We ran r2SCAN on Cd2BeO3 (Cmc21) and found that its E_g (r2SCAN, no SOC) is 1.18 eV.

We ran r2SCAN on Mg2Ca5Ba (Immm) and found that its worst-axis ρ_0λ is 47.2 ×10⁻¹⁶ Ω m².

When InPt2Sr2 (C2/c) is calculated with r2SCAN, the Pt–Pt nearest-neighbor distance is 2.69 Å, the nearest-neighbour Pt–In distance is 2.76 Å and the nearest-neighbour Sr–Pt distance is 3.21 Å.

When Be2BiCsBr8 (R-3) is calculated with HSE06, the calculated lowest direct bandgap is 3.80 eV, the calculated band-gap energy (incl. SOC) is 2.52 eV and the calculated E_g^dir (with SOC) is 2.52 eV.